RbBePaSe4 (space group P21/m) by r2SCAN+rVV10 -> calculated direct band gap with SOC 0.58 eV
Sr6Sb2AsP (space group P21/c) by r²SCAN -> Eg (r2SCAN, no SOC) 1.40 eV
Na2TlNpS4 (space group P2/m), Np-237 Moessbauer spectrometry by r²SCAN -> isomeric shift of Np referred to NpAl2 -11 mm/s
Ca2MgSnCl8 (space group P2/m) by r2SCAN+rVV10 -> energy separation ΔE to the next valence band 1.40 eV
Pt4Ga3Al (space group R3) by r²SCAN -> heat of formation -0.78 eV per atom
C16H22CuN4O10 (space group P-1) by r2SCAN+rVV10 shifted to the HSE06 gap -> refractive index at 589 nm for light polarized at 40° to a 1.51, n (λ = 589 nm, E at 8° to c) 1.76, refractive index at 589 nm in a direction 17° from the b axis 1.89
CaCdSnO4 (space group Imma) by r²SCAN -> average electron effective mass 0.34 m_e
SrZn3Al (space group I4mm) by r²SCAN -> stiffness matrix element C11 105 GPa, stiffness matrix element C12 15.4 GPa, stiffness matrix element C13 44.9 GPa, stiffness matrix element C33 81.3 GPa, stiffness matrix element C44 29.1 GPa, stiffness matrix element C66 23.7 GPa